{"formula": "initially bare AlN(10-10), after replacing 1.1 N per nm² by 3 Cl each", "case": "removal of one surface atom as AlCl3(g), 0.93 nm² cell", "xc": "rev-vdW-DF2//r2SCAN+rVV10", "remark": "not checked against measurements; an upper bound", "E_removal (easiest site found, any ligands from the surface) [eV]": 6.83}
{"formula": "K–Sc pair (neutral atoms, isolated)", "case": "most stable electronic state found within the spin-unrestricted approach", "xc": "scalar-relativistic r2SCAN", "N↑ − N↓ at 0.6 Å separation": 2, "N↑ − N↓ at 0.7 Å separation": 2, "N↑ − N↓ at 0.8 Å separation": 4, "N↑ − N↓ at 0.9 Å separation": 4, "N↑ − N↓ at 1 Å separation": 4, "N↑ − N↓ at 1.1 Å separation": 2}
{"formula": "hydroxylated m-ZrO2(-111), bridging OH coverage 4.5 nm⁻²", "case": "reaction [C5H7O2]* + Hf(NMe2)4 → NMe2* + [C5H7O2]Hf(NMe2)3* (Hf(NMe2)4 = tetrakis(dimethylamido)hafnium) at a full inhibitor layer of acetylacetone (enol) (bound by Hacac + OH* → C5H7O2* + H2O; 3.0 per nm²), lateral cell area: 1.33 nm²", "xc": "ωB97M-V//r2SCAN+rVV10", "remark": "not checked against measurements; from a constrained structure, not a true saddle", "TS energy relative to separated reactants [eV]": 3.15, "activation barrier from the adsorbed state [eV]": 3.84}
{"formula": "Ca4Ni4Ge3", "sg": "Cmcm", "case": "r2SCAN structure, axes a < b < c", "xc": "HSE06 + Boltzmann transport with a constant mean free path", "remark": "the same calculation in r2SCAN missed its lab check; so anisotropic that a polycrystal's value can lie far from the mean", "normal Hall coefficient at 295 K (low field along a, negative for n-type conduction) [×10⁻¹⁰ m³/C]": -38.9, "ordinary Hall coefficient R_0 at 295 K in a weak field parallel to b (negative for electron-like carriers) [×10⁻¹⁰ m³/C]": 0.311, "low-field ordinary Hall coefficient R_H at 295 K for B ∥ c [×10⁻¹⁰ m³/C]": -8.34, "orientationally averaged weak-field ordinary Hall coefficient at 295 K [×10⁻¹⁰ m³/C]": -15.6}